At the DFT-PBEsol level, Ca$_{2}$MnSbO$_{6}$ (space group C2/m, monoclinic) (remark: not the ground state) shows a highest spin moment of any atom of 3.270 μB.
According to DFT (r2SCAN), a neutral Sr vacancy (16-fold site) in Sr3Pd8Au (space group C2/m) (36-atom cell) has a density of states N(E) averaged over approximately E$_{F}$ ± 0.4 eV of 0.650 states/eV per atom.
At the hybrid DFT (HSE06) level, InAlPAs (space group Pmm2, orthorhombic) shows an atomic volume of 24.2 Å3/atom.
According to DFT (LDA), a sheet of Li2H6PtO6 (space group P-3) (1 layer) has a cleavage energy E$_{cl}$ of 1.44 J m-2.
According to hybrid DFT (HSE06), a neutral Se-on-S antisite (site 1 of 3) in Hg2Zn3S3Se2 (space group R3m) (40-atom cell, from the pure elements) (remark: doubtful: it includes the strain energy of another functional's geometry) has an E$_{f}$ of 0.05 eV.
According to DFT (r2SCAN), S substituting for I in Cs3Au2I (space group P4/mmm) (1 in 4) has a lattice parameter along the a axis of 4.359 Å, a c-axis lattice parameter of 13.12 Å, a mean distance between the dopant and its 14 nearest neighbours of 4.049 Å and a volumetric strain based on volume per atom of -2.503 %.
At the DFT (LDA) level, a neutral Te vacancy (site 4 of 4) in Cd3STe2 (space group P3m1) (48-atom cell) shows a calculated occupied-unoccupied gap of 0.049 eV.
According to DFT-PBEsol, a (100)-oriented surface of UCuPO (space group P4/nmm, tetragonal) (7.4 Å film) has a density of states N(E) averaged over approximately E$_{F}$ ± 0.2 eV of 1.215 states/eV per atom, a degree of spin polarisation around E$_{F}$ of 90.30 % and a highest spin moment of any atom of 1.546 μB.